Compound, System, Method, Remark, "E_removal (easiest site found, any ligands from the surface) [eV]"
"diamond(111), with one H on each top C atom, after replacing 13.7 H per nm² by Cl", "removal of one surface atom as CCl(g), 0.88 nm² cell", RPBE//r²SCAN+rVV10, "not checked against measurements; an upper bound; its electronic state is in doubt; this coverage is unstable against its neighbours, or a lower structure was missed", 4.10
"HCl-dosed-and-adsorbed Ge(100)(2×1)-H (one H atop each dimer atom, 2.3 HCl taken up per nm²)", "removal of one surface atom as GeCl2(g), lateral cell area of 1.28 nm²", rev-vdW-DF2//r²SCAN+rVV10, "not checked against measurements; a rebuilt layer, which a real surface needn't reach; an upper bound", 2.09
"H adsorbed on clean GaAs(110), coverage 17.7 nm⁻²", "removal of one surface atom as AsH3(g), lateral cell area of 1.35 nm²", RPBE//r²SCAN+rVV10, "not checked against measurements; a rebuilt layer, which a real surface needn't reach; an upper bound", -0.35
"4H-SiC(0001) with one H per top Si atom, after an uptake of 12.2 H nm⁻²", "removal of one surface atom as SiH4(g), lateral cell area of 0.98 nm²", r²SCAN+rVV10, "not checked against measurements; a rebuilt layer, which a real surface needn't reach; an upper bound; on the hexagonally stacked one of this polytype's two terraces", 0.55
"rearranged form of bare monoclinic HfO2(001), after adsorbing 8.5 HBr per nm²", "removal of one surface atom as HfBr4(g), 1.05 nm² cell", r²SCAN+rVV10, "not checked against measurements; a rebuilt layer, which a real surface needn't reach; an upper bound", 2.77